Computed values

ordered Ge0.25Si0.75O2 (space group P-4) (ε = +3% along [100], all other strain components zero) was studied in DFT (PBEsol), where its calculated energy gap equals 5.06 eV.
Within DFT (PBEsol), Y3Ag2HgMg3 (space group Amm2) is found to have an E_form of -0.20 eV atom⁻¹.